{"formula": "tetragonal (P42/nmc) HfO2 doped with 6.25 at.% Ce (cation basis)", "case": "Hf30Ce2O64 SQS supercell, one configuration, matched to the polar phase's (111) plane at +2% biaxial strain, own lowest-energy orientation", "xc": "r²SCAN+rVV10", "remark": "not checked against measurements; the tetragonal cell is distorted, and is tetragonal only on average", "shortest edge of the pseudocubic cell [Å]": 5.084, "middle edge of the pseudocubic cell [Å]": 5.121, "longest edge of the pseudocubic cell [Å]": 5.222}
{"formula": "polar orthorhombic (Pca21) ZrO2 with Ce on 6.25% of the cation sites", "case": "Zr30Ce2O64 SQS supercell, one configuration, matched to the polar phase's (001) plane at -1% biaxial strain, own lowest-energy orientation", "xc": "r²SCAN", "remark": "not checked against measurements", "shortest edge of the pseudocubic cell [Å]": 5.047, "middle edge of the pseudocubic cell [Å]": 5.158, "longest edge of the pseudocubic cell [Å]": 5.252}